Ta6W5Al (space group C2/m), neutral Ta vacancy (next to 2 Al, 6 Ta and 6 W), 24-atom cell; DFT (r2SCAN); density of states N(E) averaged over approximately E$_F$ ± 0.4 eV 0.714 states/eV per atom
TiNbMo$_2$ (space group P4/mmm), Fe$_{Mo}$, substituted fraction x = 1/16; HSEsol; density of states N(E) averaged over approximately E$_F$ ± 0.4 eV 0.880 states/eV per atom
ScAg8 (space group I4/mmm), neutral Sc interstitial, 27-atom cell; DFT (PBEsol); density of states N(E) averaged over approximately E$_F$ ± 0.4 eV 0.507 states/eV per atom
SrPt$_2$B (space group P3$_2$12); hybrid DFT (HSE06); density of states N(E) averaged over approximately E$_F$ ± 0.4 eV 0.309 states/eV per atom
ordered Zr$_{0.625}$Ti$_{0.375}$N (space group P2/m), Zr$_{Ti}$[0] (site 2 of 3), 32-atom supercell; DFT (PBEsol); density of states N(E) averaged over approximately E$_F$ ± 0.4 eV 0.358 states/eV per atom
In$_3$AlN$_2$P$_2$ (space group Cm); DFT (r2SCAN); density of states N(E) averaged over approximately E$_F$ ± 0.4 eV 0.061 states/eV per atom
Nb$_4$Mn$_4$Ni$_4$AlGa$_3$ (space group P$\bar{4}$3m); HSE12; density of states N(E) averaged over approximately E$_F$ ± 0.4 eV 0.457 states/eV per atom
Au3In3S3Te2Se (space group Cm); GAM (remark: doubtful: this method may have relaxed the cell to another structure than the given one); density of states N(E) averaged over approximately E$_F$ ± 0.4 eV 0.278 states/eV per atom; enthalpy of mixing ΔH$_{mix}$ from the R3m end members AuInSTe and AuInSSe -1.697 meV per atom
ZnSe2 (space group Fm-3m); hybrid DFT (HSE06); density of states N(E) averaged over approximately E$_F$ ± 0.4 eV 0.489 states/eV per atom
Zr$_2$Pd$_2$Cu$_2$GaAl (space group P$\bar{4}$m2), Pd$_{Cu}$[0], 32-atom supercell; hybrid DFT (HSE06); density of states N(E) averaged over approximately E$_F$ ± 0.4 eV 0.330 states/eV per atom
Sr$_2$Zn$_4$AlGe$_3$ (space group P$\bar{4}$m2), Va$_{Zn}$[0] (site 1 of 3), 30-atom supercell; r2SCAN+SOC; density of states N(E) averaged over approximately E$_F$ ± 0.4 eV 0.266 states/eV per atom
AuAl (space group P$\bar{6}$m2), Sn$_{Al}$, substituted fraction x = 1/12; r2SCAN+SOC; density of states N(E) averaged over approximately E$_F$ ± 0.4 eV 0.264 states/eV per atom